DFT results

Within LAK with a full core hole on r2SCAN geometries, an O atom (neighbours In at 2.04 Å (which has 4 O), Zn at 2.08 Å (5 O), In at 2.10 Å (6 O)) in a-InGaZnO4 (defect-free, quenched sample 5, 1 eV broadening, energy scale calibrated to ZnO's measured peak) (remark: such values missed their lab check; a learned potential made the glass) is found to have an oxygen K-edge XAS onset (0.25 Mb cross-section threshold) of 531.30 eV, a center of gravity of the O K-edge absorption from 528 to 548 eV of 538.28 eV, an O K-edge XAS peak position (1st of 4 peaks) of 532.9 eV, an O K-edge NEXAFS peak energy (2nd peak out of 4) of 538.5 eV, an O K-edge XANES peak position (peak 3 of 4) of 540.3 eV and a location of the 4th of 4 maxima in the O K-edge absorption cross-section of 544.2 eV.
Within LAK with a full core hole on r2SCAN geometries, an O atom (of a hydroxyl; neighbours Zn at 1.94 Å (which has 4 O), In at 2.13 Å (6 O), In at 2.31 Å (5 O); H at 1.046 Å; 1.05 Å from the defect) at interstitial H (charge +1; as a hydroxyl; nearest metals Zn at 2.3 Å, Zn at 2.4 Å, In at 2.6 Å, In at 2.6 Å and In at 2.8 Å) in amorphous multicomponent oxide with In, Ga and Zn cations in a mole ratio of 3:1:2 (1 eV broadening, energy scale calibrated to ZnO's measured peak) (remark: such values missed their lab check; a learned potential made the glass) is found to have an oxygen K-edge XAS onset (0.25 Mb cross-section threshold) of 533.40 eV, a center of gravity of the O K-edge absorption from 528 to 548 eV of 539.73 eV, an O K-edge XAS peak position (1st of 2 peaks) of 535.5 eV and an O K-edge NEXAFS peak energy (2nd peak out of 2) of 539.8 eV.
An O atom (neighbours In at 2.12 Å (which has 6 O), In at 2.13 Å (6 O), In at 2.15 Å (6 O), In at 2.57 Å (5 O)) in amorphous ternary oxide containing indium and zinc in a mole ratio of 1 to 1 (defect-free, quenched sample 2, 1 eV broadening, energy scale calibrated to ZnO's measured peak) was studied in r2SCAN with half a core hole (remark: such values missed their lab check; a learned potential made the glass), where its oxygen K-edge XAS onset (0.25 Mb cross-section threshold) equals 531.19 eV, its center of gravity of the O K-edge absorption from 528 to 548 eV equals 538.30 eV, its O K-edge XAS peak position (1st of 2 peaks) equals 533.4 eV and its O K-edge NEXAFS peak energy (2nd peak out of 2) equals 539.0 eV.
An O atom (neighbours Ga at 1.87 Å (which has 5 O), Ga at 1.88 Å (5 O), In at 2.35 Å (6 O)) in amorphous ternary oxide containing indium and gallium in a mole ratio of 3 to 1 (defect-free, quenched sample 1, 1 eV broadening, energy scale calibrated to ZnO's measured peak) was studied in r2SCAN with half a core hole (remark: such values missed their lab check; a learned potential made the glass), where its oxygen K-edge XAS onset (0.25 Mb cross-section threshold) equals 532.08 eV, its center of gravity of the O K-edge absorption from 528 to 548 eV equals 539.16 eV, its O K-edge XAS peak position (1st of 4 peaks) equals 534.8 eV, its O K-edge NEXAFS peak energy (2nd peak out of 4) equals 537.8 eV, its O K-edge XANES peak position (peak 3 of 4) equals 541.0 eV and its location of the 4th of 4 maxima in the O K-edge absorption cross-section equals 544.9 eV.
Within r2SCAN with a full core hole, the mean spectrum of 8 random O atoms in a-In2O3 (defect-free, quenched sample 4, 1 eV broadening, energy scale calibrated to ZnO's measured peak) (remark: such values missed their lab check; a learned potential made the glass) is found to have an oxygen K-edge XAS onset (0.25 Mb cross-section threshold) of 531.62 eV, a center of gravity of the O K-edge absorption from 528 to 548 eV of 538.23 eV, an O K-edge XAS peak position (1st of 2 peaks) of 533.5 eV and an O K-edge NEXAFS peak energy (2nd peak out of 2) of 538.0 eV.
Within r2SCAN with half a core hole, an O atom (of a hydroxyl; neighbours Zn at 1.98 Å (which has 4 O), In at 2.19 Å (5 O), In at 2.53 Å (6 O); H at 0.970 Å; 0.97 Å from the defect) at interstitial H (charge +1; as a hydroxyl; nearest metals Zn at 2.3 Å, In at 2.6 Å, In at 2.8 Å, Ga at 2.8 Å and Zn at 3.3 Å) in amorphous multicomponent oxide with In, Ga and Zn cations in a mole ratio of 1:1:2 (1 eV broadening, energy scale calibrated to ZnO's measured peak) (remark: such values missed their lab check; a learned potential made the glass) is found to have an oxygen K-edge XAS onset (0.25 Mb cross-section threshold) of 533.65 eV, a center of gravity of the O K-edge absorption from 528 to 548 eV of 539.85 eV, an O K-edge XAS peak position (1st of 3 peaks) of 536.3 eV, an O K-edge NEXAFS peak energy (2nd peak out of 3) of 538.3 eV and an O K-edge XANES peak position (peak 3 of 3) of 543.9 eV.
Within r2SCAN with a full core hole, an O atom (neighbours Ga at 1.82 Å (which has 4 O), Zn at 1.94 Å (4 O), Zn at 1.98 Å (4 O); 2.89 Å from the defect) at an O vacancy (charge +2; the missing O was bonded to 3 Ga; nearest metals Ga at 2.3 Å, Ga at 2.6 Å, Ga at 2.8 Å, Ga at 2.8 Å and Zn at 2.9 Å) in amorphous multicomponent oxide with In, Ga and Zn cations in a mole ratio of 1:3:2 (1 eV broadening, energy scale calibrated to ZnO's measured peak) (remark: such values missed their lab check; a learned potential made the glass) is found to have an oxygen K-edge XAS onset (0.25 Mb cross-section threshold) of 532.21 eV, a center of gravity of the O K-edge absorption from 528 to 548 eV of 538.54 eV, an O K-edge XAS peak position (1st of 2 peaks) of 534.6 eV and an O K-edge NEXAFS peak energy (2nd peak out of 2) of 545.1 eV.
Within r2SCAN with a full core hole, an O atom (neighbours Zn at 1.94 Å (which has 4 O), In at 2.19 Å (6 O), In at 2.22 Å (6 O), In at 2.22 Å (6 O)) in amorphous multicomponent oxide with In, Ga and Zn cations in a mole ratio of 5:1:3 (defect-free, quenched sample 3, 1 eV broadening, energy scale calibrated to ZnO's measured peak) (remark: such values missed their lab check; a learned potential made the glass) is found to have an oxygen K-edge XAS onset (0.25 Mb cross-section threshold) of 531.60 eV, a center of gravity of the O K-edge absorption from 528 to 548 eV of 538.49 eV, an O K-edge XAS peak position (1st of 2 peaks) of 533.3 eV and an O K-edge NEXAFS peak energy (2nd peak out of 2) of 535.7 eV.